Cu_2 on clean RuAl(110), lowest form found, unreacted with the surface; r2SCAN+rVV10 (remark: this method missed its lab check; the program warned about an electronic state; the slab's magnetism may be an artefact; a cluster changed between flat and heaped in this method); average adatom–adatom binding energy per atom of the cluster, isolated-adatom reference (positive = attractive): 0.15 eV; dissociation energy for loss of one atom as an isolated adatom: 0.30 eV; ΔE per atom relative to bulk metal: 0.51 eV; average binding energy per atom of the supported cluster, free-atom reference (positive = bound): 3.63 eV
A15 Mo3Al, r2SCAN structure; LAK; average carrier speed at the Fermi level: 5.17 ×10⁵ m/s
amorphous InGaO_x (In/Ga = 1/2), Ga atom (bonded to 4 O; 3.71 Å from the defect) at an O vacancy (charge 0; the missing O was bonded to 1 In and 2 Ga; nearest metals Ga at 1.6 Å, Ga at 1.7 Å, In at 2.2 Å, In at 3.3 Å and Ga at 3.5 Å); LAK on r2SCAN geometries (remark: such values missed their lab check; a learned potential made the glass); ⁷¹Ga quadrupole coupling constant (C_Q): -10.6 MHz
3C-SiC (F-43m), Fe on Si's site, charge -1, 5 unpaired electrons, no free-carrier scattering, 1e20 defects/cm³; HSE06 (partly with r2SCAN force constants) + T-matrix and Boltzmann transport (remark: the same calculation in r2SCAN missed its lab check on dopants that give free carriers; leaves out scattering by the defect's spin or reorientation; may not be converged in the phonon mesh); lattice thermal conductivity κ_L at 300 K in the mass-only approximation for defect scattering: 337 W m⁻¹ K⁻¹